DFT results

Formula, Symmetry, System, Theory, Remark, Result
single gas-phase pair of neutral In and Hf atoms, -, "lowest potential curve found, separated-atom asymptote set to zero", scalar-relativistic CCSD(T), "not checked against measurements; lacks spin-orbit coupling, which matters here", interaction energy (2 Å apart) 4.028 eV; interaction energy (2.4 Å apart) -0.563 eV; interaction energy (2.6 Å apart) -1.265 eV
CsHgBr₃, No. 221, at the r2SCAN equilibrium geometry, r2SCAN + Boltzmann transport with a constant mean free path, "not checked against measurements; without dispersion, so weakly bound layers or chains may lie too far apart", "transverse orbital magnetoresistance Δρ/ρ (averaged over three axes, with field times mean free path at 100 T nm) 3.1 %; transverse orbital magnetoresistance Δρ/ρ (averaged over three axes, with field times mean free path at 1000 T nm) 81 %; longitudinal orbital magnetoresistance Δρ/ρ (averaged over three axes, with field times mean free path at 100 T nm) 0.20 %; longitudinal orbital magnetoresistance Δρ/ρ (averaged over three axes, with field times mean free path at 1000 T nm) 0.84 %"
rutile TiO₂ with 1 Lu_Ti and 1 H_i per 8-f.u. cell, -, "energetically most favorable arrangement found, stress-free (P1), referred to the ideal rutile cell with a ≤ b", PBEsol, not checked against measurements, lattice constant a 4.609 Å; lattice constant b 4.733 Å; lattice constant c 3.003 Å; volume per formula unit 32.72 Å³; largest deviation of a cell angle from 90° 2.5 degrees
"In-Ga-Zn oxide (amorphous, 3:1:1 metal atomic ratio)", -, "In atom (neighbours O at 2.14, 2.14, 2.15, 2.18 and 2.22 Å; nearest metal Zn at 3.02 Å; 4.5 Å from the defect) at an O vacancy (charge +1; the missing O was bonded to 3 In and 1 Zn; nearest metals In at 2.1 Å, In at 2.3 Å, Zn at 2.6 Å, In at 2.7 Å and Zn at 2.9 Å)", r2SCAN, a learned potential made the glass; it may ionize in a larger cell; this form is never the stable one in HSE06, net s spin on the atom (in its PAW sphere) 0.005 electrons; net p spin on the atom (in its PAW sphere) 0.000 electrons; net d spin on the atom (in its PAW sphere) 0.000 electrons
a free-standing (-111) film of 6 cation layers cut from monoclinic (P21/c) ZrO2, -, "bare, doped with 1 Si for Zr per 44 Å² cell, dopants in the second cation layer", r2SCAN+rVV10, not checked against measurements, mean effective coordination number of Si 4.0; mean bond length of Si 1.657 Å; mean Bader charge of Si 3.19 e; mean change in the bond vectors far from the dopants 0.02 Å
a free-standing (01-11) film of 3 cation layers cut from hexagonal (P-3m1) La2O3, -, "indexed on a 3.9 × 3.9 × 6.1 Å cell, bare", r2SCAN+rVV10, not checked against measurements; the k-mesh can miss a band edge, ionisation energy (mean of both faces) 5.01 eV; electron affinity (mean of both faces) 1.23 eV; calculated band gap (counting any surface states) 3.8 eV
"wz-AlN:Mg,Si with 16.7% Mg and 16.7% Si as percentages of all cation sites", -, "unstressed, disorder represented by a single Al₃₂Mg₈Si₈N₄₈ quasirandom cell", r2SCAN, the same calculation in r2SCAN+rVV10 missed its lab check, optical permittivity perpendicular to c 4.22; optical permittivity along c 4.40
interstitial H in amorphous In-Ga-Zn oxide (In:Ga:Zn = 4:1:1), -, "174-atom sample no. 5, Fermi level at the conduction band minimum, against ½H2", HSE06, a learned potential made the glass; not checked against measurements; corrected for the glass's own relaxation, formation energy at the most stable site (charge +1) -1.20 eV
amorphous In-Ga oxide (In:Ga = 1:2), -, "Ga atom (bonded to 4 O; 3.34 Å from the defect) at interstitial H (charge +1; as a hydroxyl; nearest metals Ga at 2.5 Å, Ga at 2.5 Å, Ga at 2.7 Å, Ga at 3.3 Å and Ga at 3.5 Å)", r2SCAN, "not checked against measurements; a learned potential made the glass; without the cell's charged background, about 0.2 eV higher per unit of positive charge; with the core hole its sign may differ", initial-state Ga 1s binding-energy shift (relative to its element's mean in the defect-free film) 0.40 eV; initial-state Ga 1s binding-energy shift (relative to the same atom without the defect) 0.03 eV
bare Ru(0001) slab, -, "reaction [C2H3O2]* + HfCl4 → Cl* + [C2H3O2]HfCl3* at a full inhibitor layer of acetic acid (bound by AcOH → C2H3O2* + ½ H2; 7.6 per nm²), less one molecule per cell,, 1.57 nm² surface unit cell, gas-phase pressure of 10 Pa", transition-state theory on r2SCAN+rVV10, not checked against measurements; a higher saddle may lie on the way; with estimated vibrations, "Arrhenius activation energy of the reaction from the adsorbed state (250 °C) 0.69 eV; log10 of the prefactor of the reaction from the adsorbed state in s⁻¹ (250 °C) 13.1; log10 of the rate constant of the reaction from the adsorbed state in s⁻¹ (250 °C) 6.4; log10 of the reverse rate constant in s⁻¹ (250 °C) 1.2; log10 of the forward rate per site in s⁻¹, ignoring the reverse reaction (250 °C) 4.1"
"cleavage of iodine from surface-bound SiIOH, with SiOH and I both staying adsorbed, on tetragonal MoSi₂(112) terminated by silicon", -, -, harmonic transition-state theory on r2SCAN+rVV10//rev-vdW-DF2, the same calculation in rev-vdW-DF2 missed its lab check on barriers, log10 of the forward rate constant in s⁻¹ (200 °C) 11.1; log10 of the forward rate constant in s⁻¹ (300 °C) 11.4; log10 of the forward rate constant in s⁻¹ (400 °C) 11.5
"freestanding ZrO₂ membrane with (100) faces and 16 cation layers, derived from the tetragonal P42/nmc polymorph", -, "Miller indices referred to a 3.6 × 3.6 × 5.2 Å cell, clean surface", LDA on r2SCAN+rVV10 geometries, not checked against measurements, surface energy (mean of both faces) 1.5 J/m²; energy relative to the bulk monoclinic (P21/c) phase 278.5 meV per cation; energy of the crystal that it was cut from relative to the bulk monoclinic (P21/c) phase 54.7 meV per cation; magnitude of the difference between its faces' vacuum levels 0.00 eV
RuAl (ruthenium monoaluminide), No. 221, "freestanding 1.04 nm (100) film, 7 atomic planes, Al termination on each side, ordered Cl adsorption on the top surface at 5.6 atoms nm⁻²", r2SCAN, -, height of Cl above the film's highest atom 2.00 Å; shortest distance from adsorbed Cl to Al 2.43 Å
"N-doped Si₃Ge (P-4m2, 1.5×10²¹ cm⁻³, 12.5% of Ge sites substituted)", -, "ordered alloy, periodic array of neutral dopants, at the undoped r2SCAN lattice, site symmetry m, no spin-orbit coupling", TASK on r2SCAN geometries, "not checked against measurements; another form is close in energy, and other methods may prefer it", shift of the valence band edge on doping (aligned at the host's cores) -0.106 eV; spectral weight kept by the valence band edge 78 %; share of the valence band edge on N 3.4 %; spin splitting of the valence band edge (minority minus majority) -0.027 eV; shift of the conduction band edge on doping (aligned at the host's cores) -0.072 eV; spectral weight kept by the conduction band edge 53 %
Ru substituted at the Ta position in non-crystalline TaN, -, averaged over sites, PBEsol on r2SCAN geometries, not checked against measurements; a learned potential made the glass, substitution energy (against bulk Ru and bulk Ta) 2.47 eV
amorphous oxide of Ga and Zn in the atomic ratio 1:5, -, "Zn atom (bonded to 4 O; to 3 O without the defect; 3.09 Å from the defect) at interstitial H (charge -1; as a hydroxyl; nearest metals Zn at 2.5 Å, Zn at 2.5 Å, Zn at 2.6 Å, Zn at 2.6 Å and Zn at 3.1 Å)", r2SCAN, "such values missed their lab check; a learned potential made the glass; metals trap two of the electrons, and in HSE06 such forms are almost never as stable as charge +1; includes a lasting rearrangement of the glass", quadrupole coupling C_Q of ⁶⁷Zn -18.9 MHz; field-gradient asymmetry η 0.69